{"formula": "zeta-Mn₂N", "sg": "Pbcn, orthorhombic", "case": "uniaxial strain ε = -1.2% along [001]", "xc": "PW91", "net magnetization [Bohr magnetons per atom]": 1.25}
{"formula": "SrZnVO₄ (strontium zinc vanadium oxide)", "sg": "I4mm, tetragonal", "xc": "PBE", "net magnetization [Bohr magnetons per atom]": 0.11}
{"formula": "MnFe₄ intermetallic", "sg": "I4/mmm, tetragonal", "xc": "WC", "remark": "doubtful", "net magnetization [Bohr magnetons per atom]": 1.38}
{"formula": "VGeO₄", "sg": "Cmmm, orthorhombic", "xc": "PBEsol", "net magnetization [Bohr magnetons per atom]": 0.16}
{"formula": "Hf₂ZrVSe₈ (hafnium zirconium vanadium selenide)", "sg": "P-3m1, trigonal", "xc": "PBE+rVV10L", "net magnetization [Bohr magnetons per atom]": 0.09}
{"formula": "Ge₂VSbTe₅", "sg": "P3m1, trigonal", "case": "uniaxial [11-20] strain of +1%, laterally clamped", "xc": "LDA", "net magnetization [Bohr magnetons per atom]": 0.23}
{"formula": "NiBr₂ (nickel bromide)", "sg": "R-3m, rhombohedral", "case": "+2.4% biaxial (0001) strain at constant perpendicular cell length", "xc": "r2SCAN+rVV10", "net magnetization [Bohr magnetons per atom]": 0.67}
{"formula": "YCrGe₃ (yttrium chromium germanide)", "sg": "P6₃/mmc, hexagonal", "case": "collinear AFM, moments changing sign from one (0001) plane to the next", "xc": "WC", "net magnetization [Bohr magnetons per atom]": 0.00}
{"formula": "Mn₃Co₃Sn₂ intermetallic", "sg": "P-4m2, tetragonal", "xc": "PBE", "net magnetization [Bohr magnetons per atom]": 1.54}
{"formula": "Ni", "sg": "Fm-3m", "lab value": "saturation moment per atom = 0.606 μB (fcc, 0 K)", "xc": "WC", "net magnetization [Bohr magnetons per atom]": 0.64}
{"formula": "Pb₂SbVO₆", "sg": "P4/mmm, tetragonal", "xc": "PBEsol", "net magnetization [Bohr magnetons per atom]": 0.16}
{"formula": "CoPtB (cobalt platinum boride)", "sg": "Ima2, orthorhombic", "xc": "r²SCAN", "net magnetization [Bohr magnetons per atom]": 0.51}